La6AsSe2S3 in No. 12 | r2SCAN+rVV10 | shear modulus 42.6 GPa | Young's modulus 109 GPa | Poisson ratio 0.28 | density 5.99 g/cm³ | hydrostatic bulk modulus 80.5 GPa | universal anisotropy index 2.1
Sc4InSnN in Cmcm | DFT (r2SCAN) | shear modulus 48.6 GPa | Young's modulus 123 GPa | Poisson ratio 0.26 | density 4.94 g/cm³ | hydrostatic bulk modulus 86.4 GPa | universal anisotropy index 1.3
zinc indium vanadium oxide ZnIn2VO6 in No. 1 | r2SCAN+U | shear modulus 61.7 GPa | Young's modulus 160 GPa | Poisson ratio 0.30 | density 6.38 g/cm³ | hydrostatic bulk modulus 120 GPa | universal anisotropy index 0.98
Ca2Mg3Ga intermetallic in No. 166 | DFT (r2SCAN) | shear modulus 24.2 GPa | Young's modulus 59.3 GPa | Poisson ratio 0.22 | density 2.40 g/cm³ | hydrostatic bulk modulus 35.9 GPa | universal anisotropy index 0.40
Sc4ZrCu intermetallic in No. 123 | DFT (r2SCAN) | shear modulus 35.4 GPa | Young's modulus 90.2 GPa | Poisson ratio 0.28 | density 4.18 g/cm³ | hydrostatic bulk modulus 66.9 GPa | universal anisotropy index 0.53
titanium nickel arsenide Ti3Ni4As4 in No. 121 | DFT (r2SCAN) | shear modulus 74.1 GPa | Young's modulus 190 GPa | Poisson ratio 0.28 | density 6.56 g/cm³ | hydrostatic bulk modulus 144 GPa | universal anisotropy index 0.12
HfAuAl in P-6m2 | DFT (r2SCAN) | shear modulus 74.4 GPa | Young's modulus 191 GPa | Poisson ratio 0.28 | density 12.4 g/cm³ | hydrostatic bulk modulus 144 GPa | universal anisotropy index 0.12
titanium tin nitride Ti6SnN in No. 166 | DFT (r2SCAN) | shear modulus 79.6 GPa | Young's modulus 201 GPa | Poisson ratio 0.26 | density 5.42 g/cm³ | hydrostatic bulk modulus 141 GPa | universal anisotropy index 0.05
barium calcium telluride Ba5CaTe6 in No. 12 | r2SCAN+rVV10 | shear modulus 19.3 GPa | Young's modulus 48.5 GPa | Poisson ratio 0.26 | density 5.00 g/cm³ | hydrostatic bulk modulus 33.4 GPa | universal anisotropy index 1.4
C14H16N2O2S in No. 2 | r2SCAN+rVV10 | shear modulus 7.8 GPa | Young's modulus 19.6 GPa | Poisson ratio 0.26 | density 1.47 g/cm³ | hydrostatic bulk modulus 13.0 GPa | universal anisotropy index 2.5
lutetium molybdate (Lu2Mo3O12) in No. 113 | DFT (r2SCAN) | shear modulus 36.6 GPa | Young's modulus 93.8 GPa | Poisson ratio 0.28 | density 5.00 g/cm³ | hydrostatic bulk modulus 71.2 GPa | universal anisotropy index 0.04
magnesium platinum gallium germanide Mg3PtGa3Ge2 in No. 189 | DFT (r2SCAN) | shear modulus 40.0 GPa | Young's modulus 104 GPa | Poisson ratio 0.29 | density 6.53 g/cm³ | hydrostatic bulk modulus 83.9 GPa | universal anisotropy index 0.01